First-principles data

Q: What does GGA-PBEsol give for a (100) slab of barium indium phosphide (BaInP) (approximately 8 Å thick, indexed in the unit cell of the ordered structure) (remark: doubtful)?
A: The density of states within about 0.2 eV of the Fermi level is 0.349 states/eV per atom.

Task: estimate the GGA-PBEsol result for the (1 1 0) surface of Mg-Zr-Ag compound Mg4ZrAg5 (P4/mmm, #123) (8.9 Å thin film) (remark: doubtful).
Answer: density of states within about 0.2 eV of the Fermi level 0.594 states/eV per atom

Task: estimate the vdW-DF2 result for a (110) film of CaP3 (about 11 Å thick, with Sb for the outermost P).
Answer: density of states within about 0.2 eV of the Fermi level 0.478 states/eV per atom

Q: What does GGA-PBEsol give for the (1 0 0) surface of Mg-Ga compound MgGa (Cmcm, #63) (9.8 Å thin film) (remark: doubtful)?
A: The density of states within about 0.2 eV of the Fermi level is 0.313 states/eV per atom.

Task: estimate the r²SCAN result for the Ta-Rh-Ga compound TaRh2Ga (P4/mmm, #123).
Answer: density of states within about 0.2 eV of the Fermi level 0.448 states/eV per atom and mean Fermi velocity 6.386 10⁵ m/s

Task: estimate the r2SCAN+SOC result for the (10-10) surface of titanium platinum telluride (Ti6PtTe2) (P-62m, #189) (12.5 Å thin film).
Answer: density of states within about 0.2 eV of the Fermi level 1.118 states/eV per atom

Q: What does HSE03 give for Mn5ZnGa4 (P4/mmm) (remark: doubtful)?
A: The density of states within about 0.2 eV of the Fermi level is 0.379 states/eV per atom.

Task: estimate the HSE result for the (1 0 0) surface of titanium nitride (Ti4N3) (I4/mmm, #139) (8.4 Å thin film).
Answer: density of states within about 0.2 eV of the Fermi level 0.396 states/eV per atom

Task: estimate the HSE06+D3(BJ) result for Ta2WS5Se (Cm, #8).
Answer: density of states within about 0.2 eV of the Fermi level 0.434 states/eV per atom

Q: What does PBEsol+SOC give for gadolinium copper germanide (GdCuGe) (P6_3/mmc, #194)?
A: The density of states within about 0.2 eV of the Fermi level is 0.281 states/eV per atom, the largest spin moment on one atom is 6.758 μB and the largest orbital moment on one atom, in size is 0.046 μB.

Q: What does LDA give for the (1 1 0) surface of Pt-Pd-Cu compound Pt2PdCu3 (P4/mmm, #123) (3.9 Å thin film)?
A: The density of states within about 0.2 eV of the Fermi level is 1.067 states/eV per atom.

Q: What does LDA give for the (0 1 0) surface of Ti-Ni-Cu-Al compound TiNi2CuAl2 (Amm2, #38) (6.3 Å thin film)?
A: The density of states within about 0.2 eV of the Fermi level is 0.735 states/eV per atom.

Task: estimate the r²SCAN result for the (0 1 0) surface of zirconium tantalum germanide (Zr2Ta3Ge4) (P2_1/c, #14) (13.9 Å thin film).
Answer: density of states within about 0.2 eV of the Fermi level 0.425 states/eV per atom

Q: What does N12 give for a (110) film of ZrTaC (about 9 Å thick (on the ordered crystal's own axes), with Ge for the outermost C)?
A: The density of states within about 0.2 eV of the Fermi level is 0.814 states/eV per atom.

Task: estimate the GGA-PBEsol result for the (100) surface of MnPt2Cu6 (C2/m) (15.8 Å film) (remark: not the ground state).
Answer: density of states within about 0.2 eV of the Fermi level 0.431 states/eV per atom, spin polarisation near the Fermi level -8.43 % and largest spin moment on one atom 3.504 μB

Task: estimate the r²SCAN result for the (1 1 0) surface of Y-Co-Zn compound Y2CoZn (Fm-3m, #225) (12.0 Å thin film).
Answer: density of states within about 0.2 eV of the Fermi level 0.820 states/eV per atom